{"formula": "NbSi2O6", "sg": "#21", "xc": "PBE", "lowest ω_opt(Γ) (< 0 if imaginary) [cm-1]": 39.16}
{"formula": "SnGeRhVTe6", "case": "2D slab, +4.8% biaxial strain in its plane", "xc": "r²SCAN", "maximum local spin moment [Bohr magnetons]": 1.943}
{"formula": "ordered Zn0.5Hg0.5S0.75Se0.25", "sg": "#25", "case": "-1.6% uniaxial strain along [100]", "xc": "PBE", "remark": "doubtful: the gap is so narrow that the bands may be inverted", "hole effective mass (harmonic mean over directions) [mₑ]": 0.112}
{"formula": "B2 ScAl", "case": "-1.2% biaxial strain in the (001) plane", "xc": "LDA", "remark": "doubtful: differences from other cells or methods may come from unequal k-meshes, smearings or other settings", "lowest ω_opt(Γ) (< 0 if imaginary) [cm-1]": 297.4}
{"formula": "trilithium bismuthide", "sg": "#194", "case": "+0.8% uniaxial strain along [11-20]", "xc": "PBEsol", "remark": "doubtful", "average high-frequency dielectric constant": 10.06}
{"formula": "ordered In0.5Ga0.5P0.5Sb0.5", "sg": "#156", "xc": "LDA", "calculated E_g [eV]": 0.00}
{"formula": "BaTaO3", "sg": "Pm-3m", "xc": "rev-vdW-DF2", "cell volume per atom [Å³/atom]": 13.8}
{"formula": "Cd2SeS", "sg": "Pmn21", "xc": "revPBE", "cell volume per atom [Å³/atom]": 28.3}